Ca2Pt3Ga(01-12) slab (R-3m, No. 166) by DFT (r2SCAN) -> surface energy σ 1.19 J m⁻²
La3Mg3Ni2Au(11-21) slab (P-62m, No. 189), NSP calculation by DFT (r2SCAN) -> surface energy σ 0.91 J m⁻²
Ac3Mg3Ni2Ag (P-62m), (11-21) surface, no spin by DFT (r2SCAN) -> surface energy σ 0.83 J m⁻²
fluorite-type stannic oxide(311) slab (Fm-3m, No. 225) by DFT-PBE -> surface energy σ 0.54 J m⁻²